Calculated properties

crystal  symmetry  theory  result
tetragonal AgCu₂F₈La  I4̄, No. 82  r2SCAN+U  mean Bader basin volume V_Bader of Ag 18.1 Å³; mean Bader basin volume V_Bader of La 17.4 Å³; mean Bader basin volume V_Bader of Cu 11.7 Å³; mean Bader basin volume V_Bader of F 13.6 Å³
orthorhombic Ca₃Ge₄Ir₄  Immm, No. 71  DFT (r2SCAN)  mean Bader basin volume V_Bader of Ca 13.3 Å³; mean Bader basin volume V_Bader of Ir 25.1 Å³; mean Bader basin volume V_Bader of Ge 18.7 Å³
YFeAl  Imma  DFT (r2SCAN)  mean Bader basin volume V_Bader of Y 16.3 Å³; mean Bader basin volume V_Bader of Fe 20.6 Å³; mean Bader basin volume V_Bader of Al 19.2 Å³
hexagonal Ga₃Mg₃Sn  P6₃/m, No. 176  DFT (r2SCAN)  mean Bader basin volume V_Bader of Mg 7.6 Å³; mean Bader basin volume V_Bader of Ga 23.8 Å³; mean Bader basin volume V_Bader of Sn 46.7 Å³
Li6MgPb2  P-3m1  DFT (r2SCAN)  mean Bader basin volume V_Bader of Li 4.1 Å³; mean Bader basin volume V_Bader of Mg 12.4 Å³; mean Bader basin volume V_Bader of Pb 65.9 Å³
orthorhombic Bi₅Sr  Cmmm, No. 65  r2SCAN+rVV10  mean Bader basin volume V_Bader of Sr 20.3 Å³; mean Bader basin volume V_Bader of Bi 34.1 Å³
YBiTe  P4/nmm  r2SCAN+rVV10  mean Bader basin volume V_Bader of Y 16.9 Å³; mean Bader basin volume V_Bader of Bi 32.5 Å³; mean Bader basin volume V_Bader of Te 39.2 Å³
tetragonal CrMn₂Ru  P4/mmm, No. 123  DFT (r2SCAN)  mean Bader basin volume V_Bader of Cr 12.6 Å³; mean Bader basin volume V_Bader of Mn 11.9 Å³; mean Bader basin volume V_Bader of Ru 18.4 Å³
monoclinic KS₃TlZr  P2₁/m, No. 11  r2SCAN+rVV10  mean Bader basin volume V_Bader of K 20.6 Å³; mean Bader basin volume V_Bader of Tl 28.0 Å³; mean Bader basin volume V_Bader of Zr 12.8 Å³; mean Bader basin volume V_Bader of S 29.6 Å³
rhombohedral Be₄LiP₃  R3̄m, No. 166  DFT (r2SCAN)  mean Bader basin volume V_Bader of Li 3.6 Å³; mean Bader basin volume V_Bader of Be 2.3 Å³; mean Bader basin volume V_Bader of P 31.3 Å³
MgRhPt  Imma  DFT (r2SCAN)  mean Bader basin volume V_Bader of Mg 6.1 Å³; mean Bader basin volume V_Bader of Pt 23.1 Å³; mean Bader basin volume V_Bader of Rh 20.2 Å³
tetragonal Ga₂Ni  I4/mmm, No. 139  DFT (r2SCAN)  mean Bader basin volume V_Bader of Ni 13.7 Å³; mean Bader basin volume V_Bader of Ga 15.4 Å³
rhombohedral AcITl  R3̄m, No. 166  r2SCAN+rVV10  mean Bader basin volume V_Bader of Tl 34.7 Å³; mean Bader basin volume V_Bader of Ac 28.9 Å³; mean Bader basin volume V_Bader of I 53.8 Å³
monoclinic CoEr₂Si₂  C2/m, No. 12  DFT (r2SCAN)  mean Bader basin volume V_Bader of Er 16.2 Å³; mean Bader basin volume V_Bader of Co 15.6 Å³; mean Bader basin volume V_Bader of Si 21.5 Å³
orthorhombic AlHfMo  Amm2, No. 38  DFT (r2SCAN)  mean Bader basin volume V_Bader of Hf 15.9 Å³; mean Bader basin volume V_Bader of Mo 23.0 Å³; mean Bader basin volume V_Bader of Al 13.7 Å³
rhombohedral Ag₂Br₆LiY  R3̄, No. 148  r2SCAN+rVV10  mean Bader basin volume V_Bader of Li 3.9 Å³; mean Bader basin volume V_Bader of Ag 20.2 Å³; mean Bader basin volume V_Bader of Y 14.7 Å³; mean Bader basin volume V_Bader of Br 34.9 Å³
orthorhombic Hf₂RhZr₃  Cmmm, No. 65  DFT (r2SCAN)  mean Bader basin volume V_Bader of Hf 21.1 Å³; mean Bader basin volume V_Bader of Zr 19.4 Å³; mean Bader basin volume V_Bader of Rh 25.5 Å³
rhombohedral Ni₉ScY₂  R3̄m, No. 166  DFT (r2SCAN)  mean Bader basin volume V_Bader of Y 14.2 Å³; mean Bader basin volume V_Bader of Sc 11.2 Å³; mean Bader basin volume V_Bader of Ni 13.9 Å³
monoclinic AsLa₂Pt₆  C2/m, No. 12  DFT (r2SCAN)  mean Bader basin volume V_Bader of La 19.2 Å³; mean Bader basin volume V_Bader of Pt 19.9 Å³; mean Bader basin volume V_Bader of As 15.2 Å³
Y5BiS4  C2/m  DFT (r2SCAN)  mean Bader basin volume V_Bader of Y 15.9 Å³; mean Bader basin volume V_Bader of Bi 39.0 Å³; mean Bader basin volume V_Bader of S 28.1 Å³
monoclinic Sc₂Te₆Tl₃U  C2/m, No. 12  r2SCAN+rVV10  mean Bader basin volume V_Bader of Tl 31.6 Å³; mean Bader basin volume V_Bader of Sc 12.2 Å³; mean Bader basin volume V_Bader of U 24.0 Å³; mean Bader basin volume V_Bader of Te 41.5 Å³
triclinic Ag₆CuF₁₂  P1̄, No. 2  r2SCAN+U  mean Bader basin volume V_Bader of Ag 16.9 Å³; mean Bader basin volume V_Bader of Cu 8.6 Å³; mean Bader basin volume V_Bader of F 13.3 Å³
LaNi2GaSb  P4/nmm  DFT (r2SCAN)  mean Bader basin volume V_Bader of La 21.4 Å³; mean Bader basin volume V_Bader of Ni 15.6 Å³; mean Bader basin volume V_Bader of Ga 17.0 Å³; mean Bader basin volume V_Bader of Sb 24.0 Å³
BaMgSn3  I4mm  DFT (r2SCAN)  mean Bader basin volume V_Bader of Ba 30.7 Å³; mean Bader basin volume V_Bader of Mg 8.4 Å³; mean Bader basin volume V_Bader of Sn 38.8 Å³
Y2Mn17C2  P1  DFT (r2SCAN)  mean Bader basin volume V_Bader of Y 15.4 Å³; mean Bader basin volume V_Bader of Mn 14.8 Å³; mean Bader basin volume V_Bader of C 12.1 Å³
monoclinic SmCH  C2/m, No. 12  DFT (r2SCAN)  mean Bader basin volume V_Bader of Sm 18.2 Å³; mean Bader basin volume V_Bader of C 14.1 Å³; mean Bader basin volume V_Bader of H 10.0 Å³
tetragonal Cu₂O₇Sr₃  I4/mmm, No. 139  DFT (r2SCAN)  mean Bader basin volume V_Bader of Sr 15.6 Å³; mean Bader basin volume V_Bader of Cu 6.9 Å³; mean Bader basin volume V_Bader of O 12.3 Å³
monoclinic C₂FeLa₂  C2/m, No. 12  DFT (r2SCAN)  mean Bader basin volume V_Bader of La 22.2 Å³; mean Bader basin volume V_Bader of Fe 15.2 Å³; mean Bader basin volume V_Bader of C 15.8 Å³
Ba5Rh3N3  P-62m  DFT (r2SCAN)  mean Bader basin volume V_Bader of Ba 27.7 Å³; mean Bader basin volume V_Bader of Rh 29.4 Å³; mean Bader basin volume V_Bader of N 12.9 Å³
tetragonal GaMg₂RhSr  P4/mmm, No. 123  DFT (r2SCAN)  mean Bader basin volume V_Bader of Sr 22.8 Å³; mean Bader basin volume V_Bader of Mg 10.8 Å³; mean Bader basin volume V_Bader of Rh 48.1 Å³; mean Bader basin volume V_Bader of Ga 27.5 Å³
monoclinic MnNa₂Se₄Y  P2/m, No. 10  DFT (r2SCAN)  mean Bader basin volume V_Bader of Na 9.6 Å³; mean Bader basin volume V_Bader of Y 14.7 Å³; mean Bader basin volume V_Bader of Mn 12.2 Å³; mean Bader basin volume V_Bader of Se 35.8 Å³
tetragonal CaSbTe₂  P4/mmm, No. 123  r2SCAN+rVV10  mean Bader basin volume V_Bader of Ca 14.8 Å³; mean Bader basin volume V_Bader of Sb 29.4 Å³; mean Bader basin volume V_Bader of Te 41.2 Å³